With ωB97M-V/SMD//B3LYP-D4, we obtain for the aqueous cleavage of the W-O bond of WO2(OH)-OWO2OH (a cluster model of WO3) by HF (3 further explicit waters, etchant at 1 mol/L, a path on which the metal first binds the new group) (remark: this method missed its lab check; includes the metal's uptake of water; the metal may hold too few waters; forms with a further bridge, which can be much lower, were left out) a first-intermediate electronic energy (after the metal binds a new group other than water, before bond cleavage) referenced to the reactants at infinite separation of -144.1 kJ mol⁻¹, a TS2 electronic energy (H transfer, vs. free reactants) of -69.9 kJ mol⁻¹, an electronic energy change from separated reactants to the second intermediate, in which the metal has gained a ligand other than water and the bond is still intact of -122.7 kJ mol⁻¹ and an electronic energy of TS3 (W-O bond cleavage) relative to the separated reactants of -93.7 kJ mol⁻¹.
With ωB97M-V/SMD//B3LYP-D4, we obtain for the aqueous cleavage of the Si-C bond of SiF3-CF3 (a cluster model of a low-k film, as made or after a plasma) by HF2⁻ (3 further explicit waters, etchant at 1 mol/L, associative path) (remark: this method missed its lab check) an electronic energy of INT1 (adduct) relative to the isolated reactants of -139.1 kJ mol⁻¹, an electronic energy of the second transition state relative to the separated reactants (Si-F forms and 2 H transfers) of -128.6 kJ/mol, an electronic energy of the adduct intermediate IM2 with respect to the separated reactants of -181.4 kJ mol⁻¹, an electronic energy of the third transition state relative to the separated reactants, Si-C breaks and 2 H transfers of -61.9 kJ mol⁻¹ and a ΔEel(separated reactants → product complex) of -283.5 kJ mol⁻¹.